First-principles data

r²SCAN+rVV10 run on InSbTe₃ [P2₁/m] finished: enthalpy of formation = -0.26 eV atom⁻¹
r2SCAN meta-GGA run on HfFe₃ [P6₃/mmc] finished: enthalpy of formation = -0.15 eV atom⁻¹
revTPSS run on TiMnGe [P-62m] finished: enthalpy of formation = -0.60 eV atom⁻¹
r²SCAN+rVV10 run on Cs₄TeI₂ [I4/mmm] finished: enthalpy of formation = -1.53 eV atom⁻¹
r2SCAN meta-GGA run on In₂Sn [P-3m1] finished: enthalpy of formation = 0.08 eV atom⁻¹
r2SCAN meta-GGA run on ZrNb₂SnH₆ [I4/mmm] finished: enthalpy of formation = -0.27 eV atom⁻¹
r²SCAN+U run on Cs₂TlCu₃O₃ [I-4] finished: enthalpy of formation = -0.94 eV atom⁻¹
r²SCAN+rVV10 run on Ca₂ThN₂ [R-3m] finished: enthalpy of formation = -1.29 eV atom⁻¹
r2SCAN meta-GGA run on Rb₂GaAlSn₄ [Cc] finished: enthalpy of formation = -0.17 eV atom⁻¹
r²SCAN+U run on Cu₃Co₄AuO₈ [P-6m2] finished: enthalpy of formation = -1.01 eV atom⁻¹
r²SCAN+rVV10 run on Rb2NaIn3Te6 [P-3m1] finished: enthalpy of formation = -0.74 eV atom⁻¹
r2SCAN meta-GGA run on Cs₃Ag [P-6m2], no spin finished: enthalpy of formation = 0.03 eV atom⁻¹
HSE06 hybrid DFT run on In₂Ti₂O₇ [Fd-3m] finished: enthalpy of formation = -2.37 eV atom⁻¹
HSE06+D3 run on SiNF₇ [R3m] finished: enthalpy of formation = -2.04 eV atom⁻¹
r2SCAN meta-GGA run on CsPt₉AgGeAs₂ [Amm2] finished: enthalpy of formation = -0.32 eV atom⁻¹
r2SCAN meta-GGA run on Fe3Co3Ga2 [Pmmm] finished: enthalpy of formation = -0.16 eV atom⁻¹
r²SCANh run on Cs₂PbGe [P-42c] finished: enthalpy of formation = -0.36 eV atom⁻¹
r²SCAN+rVV10 run on W₂Si₃As₃Se₄ [P-6] finished: enthalpy of formation = -0.33 eV atom⁻¹
r²SCAN+rVV10 run on KAl3SnP4 [P3m1] finished: enthalpy of formation = -0.61 eV atom⁻¹
r2SCAN meta-GGA run on Cs₂TiSnW₂O₈(AsO₄)₂ [P3] finished: enthalpy of formation = -2.11 eV atom⁻¹
r²SCAN+rVV10 run on LiBiSnTe₃ [Imm2] finished: enthalpy of formation = -0.48 eV atom⁻¹
r2SCAN meta-GGA run on ZnB2O4 [I-4] finished: enthalpy of formation = -2.32 eV atom⁻¹
r²SCAN+rVV10 run on Si₃C [P-4m2] finished: enthalpy of formation = 0.25 eV atom⁻¹
r2SCAN meta-GGA run on Sc₂GeO₅ [C2/c] finished: enthalpy of formation = -3.12 eV atom⁻¹